DFT results

When B2NiO4 in C2/c, No. 15 (spins up-down-up-down) is calculated with WC, the net magnetization is 0.00 μ_B/atom.

We ran GGA-PBEsol on Co6MnSc4Ti in P-3m1, No. 164 and found that its net magnetization is 0.09 μ_B/atom.

We ran HSE on CaCoSb2 in P4/nmm, No. 129 (at 4 GPa) and found that its net magnetization is 0.45 μ_B/atom.

We ran GGA-PBEsol on Al2CuO4 in Fd-3m, No. 227 (-1% uniaxial strain along [001]) and found that its net magnetization is 0.14 μ_B/atom.

We ran r2SCAN+rVV10 on hexagonal Laves phase Mn2Co3Ge in P63/mmc (-1.5% biaxial strain in the (11-20) plane, other dimensions held) and found that its net magnetization is 2.11 μ_B/atom.

We ran GGA-PBEsol on I4MnRb2 in I4/mmm, No. 139 (remark: not the ground state) and found that its net magnetization is 0.71 μ_B/atom.

We ran GGA-PBEsol on Co3Ga4Pt in R3, No. 146 (spins ferromagnetic) and found that its net magnetization is 0.13 μ_B/atom.

We ran GGA-PBEsol on B2FeW2 in P4/mbm, No. 127 (+1% uniaxial strain along [001]) and found that its net magnetization is 0.33 μ_B/atom.

We ran GGA-PBEsol on CoRu7W2 in P3m1, No. 156 and found that its net magnetization is 0.04 μ_B/atom.

We ran DFT-LDA on Br6KRe in R-3, No. 148 (-1% biaxial strain in the (0001) plane) and found that its net magnetization is 0.25 μ_B/atom.

We ran r2SCAN+D3(BJ) on Pt2S10Sn2V in P-3m1, No. 164 and found that its net magnetization is 0.07 μ_B/atom.

When CoFe4In2 in R-3m, No. 166 is calculated with PBEsol+SOC, the net magnetization is 1.44 μ_B/atom.

When MoMnPt4Al2 in P4mm is calculated with AM05, the net magnetization is 0.00 μ_B/atom.

We ran r²SCAN on Au7Ru in I4/mmm, No. 139 and found that its net magnetization is 0.00 μ_B/atom.

When C4H12Br4CuN2 in C2/c, No. 15 is calculated with r2SCAN+D3(BJ), the net magnetization is 0.04 μ_B/atom.

We ran GGA-PBEsol on CrMg4STe4 in I-4, No. 82 and found that its net magnetization is 0.40 μ_B/atom.

When W2VS4Te2 in P3m1 is calculated with PBEsol+SOC, the net magnetization is 0.10 μ_B/atom.

When MnNi5Ga6 in Immm (+1% biaxial strain in the (001) plane) is calculated with GGA-PBEsol (remark: not the ground state), the net magnetization is 0.17 μ_B/atom.

When Co3Si in Pm-3m, No. 221 is calculated with HSE, the net magnetization is 1.28 μ_B/atom.

When LuFeSi in Cmcm is calculated with r²SCAN (remark: doubtful: it relaxed to a cell whose proportions differ from the given one's by over 8%), the net magnetization is 0.54 μ_B/atom.

We ran r²SCAN on O2RbSm in R-3m, No. 166 (-1.5% uniaxial strain along [0001]) and found that its net magnetization is 1.25 μ_B/atom.

We ran r2SCAN+SOC on CuSO4 in I-4 (on the lattice of AgSO4) (remark: doubtful: the cells may be in different spin or electronic states, so their differences needn't come from the stated change) and found that its net magnetization is 0.17 μ_B/atom.

We ran TASK on CdCrIO6 in P-31c, No. 163 (spins ferromagnetic) and found that its net magnetization is 0.33 μ_B/atom.

We ran HSE on Cl6CrMgRb in P312, No. 149 (spins alternating (10-10) planes) and found that its net magnetization is 0.00 μ_B/atom.

When 1T-Te2V is calculated with HSEsol, the net magnetization is 0.49 μ_B/atom.

When F6MoNa2 in P-31m, No. 162 (+1.5% biaxial strain in the (10-10) plane, other dimensions held) is calculated with DFT-LDA, the net magnetization is 0.22 μ_B/atom.

We ran optPBE-vdW on Co3Mo4Ni3 in P3m1, No. 156 and found that its net magnetization is 0.48 μ_B/atom.

We ran r2SCAN+D3(BJ) on MnO4 in P2/m, No. 10 (spins alternating (100) planes) and found that its net magnetization is 0.00 μ_B/atom.

We ran DD-r2SCANH on IrO10Si4 in P4/ncc, No. 130 and found that its net magnetization is 0.20 μ_B/atom.

We ran optPBE-vdW on AgCo6Ni in P4/mmm, No. 123 (at 9 GPa) and found that its net magnetization is 1.29 μ_B/atom.

We ran r²SCAN on CoRu3 in Immm, No. 71 and found that its net magnetization is 1.01 μ_B/atom.

When Fe3LaO4 in Pm-3n, No. 223 (on the lattice of LaAg3O4) is calculated with TM, the net magnetization is 1.38 μ_B/atom.